DFT results

bare Cu(111), full inhibitor layer of 2,2,6,6-tetramethyl-3,5-heptanedione (enol) (bound by Hthd → C11H19O2* + ½ H2), 1.48 nm² cell, 1.3 molecules per nm² by r²SCAN+rVV10 -> diameter of the widest opening once the most weakly held molecule is removed 7.9 Å, fraction of the surface covered by the molecules' van der Waals spheres 0.73, diameter of the widest opening 2.8 Å, mean height of the molecules' top atoms above the surface 5.8 Å
pristine (100) surface of TiN, full inhibitor layer of pyridine (bound by pyridine → C5H4N* + ½ H2), surface cell area 1.78 nm², 4.5 molecules nm⁻² by r²SCAN+rVV10 (remark: its electronic state is in doubt) -> diameter of the widest opening once the most weakly held molecule is removed 2.1 Å, fraction of the surface covered by the molecules' van der Waals spheres 0.89, diameter of the widest opening 1.6 Å, mean height of the molecules' top atoms above the surface 5.4 Å
amorphous HfO2 with 6.7 OH per nm², full inhibitor layer of benzotriazole (bound by benzotriazole + OH* → C6H4N3* + H2O), 1.19 nm² cell, 4.2 molecules per nm² by r²SCAN+rVV10 (remark: one patch of a glass that a learned potential made) -> diameter of the widest opening once the most weakly held molecule is removed 1.6 Å, fraction of the surface covered by the molecules' van der Waals spheres 0.95, diameter of the widest opening 1.5 Å, mean height of the molecules' top atoms above the surface 4.6 Å